Computed values

DFT-PBEsol predicts that Ca₄MgPdSi₂(211) (space group I4/mcm, no. 140) has a surface formation energy of 0.81 J m⁻². DFT-r2SCAN predicts that the (101) surface of Hf2MnCo (space group P4/mmm) has a surface formation energy of 2.17 J m⁻². DFT-r2SCAN gives the (210) surface of Mn7Ir (space group Fm-3m) a surface formation energy of 2.07 J m⁻². DFT-r2SCAN gives the (21-30) surface of WFe2 (space group P63/mmc) a surface formation energy of 3.02 J m⁻². DFT-r2SCAN predicts that HfLa₃LiO₉Ti(10-2) (space group P1, no. 1) has a surface formation energy of 1.29 J m⁻². DFT-r2SCAN predicts that Ba₃Fe₂O₈(11-2) (space group C2/m, no. 12) has a surface formation energy of 0.53 J m⁻². DFT-r2SCAN predicts that CoGeLa(110) (space group I4₁md, no. 109) has a surface formation energy of 1.10 J m⁻². DFT-r2SCAN gives the (20-1) surface of K3Sr5Nb4V4O24 (space group C2) (remark: may be polar) a surface formation energy of 1.13 J m⁻². DFT-r2SCAN gives As₈LiV₇(421) (space group C2/m, no. 12) a surface formation energy of 1.27 J m⁻². r2SCAN+U gives FeNi₂O₆Os(10-17) (space group R3, no. 146) (remark: may be polar) a surface formation energy of 1.38 J m⁻². DFT-PBEsol predicts that CrN₂Na₂(110) (space group Ibam, no. 72) has a surface formation energy of 0.51 J m⁻². DFT-r2SCAN predicts that As₂Cu(111) (space group P2₁/c, no. 14) has a surface formation energy of 0.57 J m⁻². DFT-r2SCAN predicts that the (10-1) surface of Ba2Sb2Te5 (space group P21/c) has a surface formation energy of 0.29 J m⁻². DFT-r2SCAN predicts that CoKO₂(100) (space group I-42d, no. 122) has a surface formation energy of 0.66 J m⁻². DFT-r2SCAN predicts that the (110) surface of Ti3W5Ir2 (space group P4/mmm) has a surface formation energy of 2.77 J m⁻². DFT-r2SCAN gives Mo₃N₂₀(100) (space group I4₁/amd, no. 141) a surface formation energy of 0.21 J m⁻².